Computed values

| compound | space group | system | theory | remark | result | expt. |
|---|---|---|---|---|---|---|
| BaThO3 | R3c | - | r²SCAN | - | E_form -3.63 eV/atom | - |
| CsAgF5 | P21 | - | GGA-PBEsol | - | net magnetic moment μ 0.00 μ_B/atom | - |
| V₅Mn₄Cu | P4/mmm | - | r²SCAN | the magnetic order is undecided | largest site-resolved magnetic moment 2.69 μ_B; spontaneous magnetization 0.00 T; spin polarization ratio at the Fermi energy (absolute value) 0.0 % | - |
| CsPF6 | Fm-3m | - | HSE | - | calculated lowest direct bandgap 9.26 eV | - |
| CdZnO₂ | P3m1 | - | HSE | - | net magnetic moment μ 0.00 μ_B/atom | - |
| PdBr₂ | R-3m | - | r²SCAN+rVV10 | - | ferromagnetic stabilization energy at fixed geometry -31.9 meV per magnetic atom; shift in FM stabilisation energy relative to antiparallel order for each 1% of volume expansion 3.05 meV per magnetic atom; excess volume ΔV/V of the FM configuration over the antiparallel configuration 2.15 %; moment magnitude with parallel spin alignment relative to that with antiparallel alignment 1.03; relative reduction in E_FM − E_AFM at ΔV/V = +1% 9.6 %; E(FM) − E(AFM) with both orders on one fixed structure 32 meV per magnetic atom | - |
| Y₃Mn₃In₂Ga | P-62m | - | r²SCAN | - | largest site-resolved magnetic moment 4.09 μ_B; spontaneous magnetization 0.00 T; spin polarization ratio at the Fermi energy (absolute value) 0.0 %; magnetic energy difference ΔE = E_other − E_FM (lowest-energy other order) -170 meV per magnetic atom | - |
| ZnMnPt₂O₆ | Cmmm | - | r²SCAN | the magnetic order is undecided | net magnetic moment μ 0.30 μ_B/atom | - |
| TiVW₂C₄ | P-3m1 | - | r²SCAN | - | net magnetic moment μ 0.11 μ_B/atom | - |
| Li2Ni3F12 | P2 | - | r²SCAN | - | volumetric mass density 3.88 g/cm3; decomposition energy ΔE_d (compound minus competing phases) 39 meV atom⁻¹; cohesive energy E_c 3.80 eV/atom | - |
| Ge2H2O3 | Fd-3m | - | r²SCAN+D4 | - | net magnetic moment μ 0.00 μ_B/atom | - |
| Pb₃CdO₄Br₂ | I-4m2 | - | G0W0 with spin-orbit coupling | - | calculated bandgap energy 1.34 eV | - |
| LiCuRu₂O₆ | Immm | - | r²SCAN | - | volume per atom 10.0 Å³ per atom | - |
| CsFeSbI₇ | R3m | - | GGA-PBE | - | E_form -0.55 eV/atom | - |
| ZrPb₈S | P3m1 | - | r²SCAN | - | net magnetic moment μ 0.02 μ_B/atom | - |
| KLuCo₂O₅ | P4/mmm | - | r²SCAN+U | - | volume per atom 11.9 Å³ per atom | - |
| CsAgCd3S4 | R3m | - | HSE | - | calculated bandgap energy 0.86 eV | - |
| MgCO₃ | P6₃/mmc | - | r²SCAN+rVV10 | - | modulus of rigidity (G) 28.5 GPa; E-modulus 79 GPa | MgCO3 (magnesite, R-3c): shear modulus 68 GPa, Young's modulus 169.7 GPa |
| Sr₂H₃(NH₂) | Imm2 | - | r²SCAN | - | E_form -0.55 eV/atom | - |
| Ba₃Pb₄Te₇ | R3 | - | HSE | - | calculated lowest direct bandgap 2.32 eV | - |
| CsRbPa₂S₆ | P2₁/m | - | r²SCAN+rVV10 | - | volume per atom 29.9 Å³ per atom | - |
| LiSr₂NI₂ | P-3m1 | - | r²SCAN | - | E_form -1.32 eV/atom | - |
| NiRh₂Sn₂ | P-6m2 | - | r²SCAN | - | volume per atom 16.7 Å³ per atom | - |
| ScFeSi | Pnma | - | GGA-PBE | - | volumetric mass density 4.86 g/cm3; decomposition energy ΔE_d (compound minus competing phases) 8 meV atom⁻¹; cohesive energy E_c 5.21 eV/atom; density of states at the Fermi level 1.17 per eV per atom | - |
| Ta₇Co₃ | P6/mmm | - | r²SCAN | - | volumetric mass density 15.29 g/cm3; decomposition energy ΔE_d (compound minus competing phases) 146 meV atom⁻¹; cohesive energy E_c 7.00 eV/atom; density of states at the Fermi level 0.78 per eV per atom | - |
| Ca₂MgMoO₆ | P2₁/c | - | r²SCAN | - | electronic contribution to the dielectric constant from r2SCAN 4.46 | - |
| CaF2·4H2O | P1 | - | r²SCAN+D3 | - | volumetric mass density 1.84 g/cm3 | - |
| C₅H₁₀PN | Pm | - | r²SCAN+D4 | - | volumetric mass density 0.80 g/cm3 | - |
| Mn₃NiSi₄ | R3 | spin-unpolarized | r²SCAN | - | E_form -0.28 eV/atom | - |
| Mg₂ZnP₂ | P-3m1 | - | a fit to the RPA's screening (on r²SCAN's bands) | - | screening parameter μ 1.22 Å⁻¹ | - |
| NaPtPb | Pnma | - | r²SCAN | - | net magnetic moment μ 0.00 μ_B/atom | - |
| Ba₂Mn₃AsP₃ | Imm2 | - | r²SCAN | - | net magnetic moment μ 0.00 μ_B/atom | - |